DFT results

Q: What does hybrid DFT (HSE06) give for glaserite-type tripotassium sodium diselenate?
A: The formation energy from the elements is -1.43 eV per atom.

Q: What does r²SCAN+U give for MnScO<sub>3</sub> (#146)?
A: The formation energy from the elements is -2.91 eV per atom.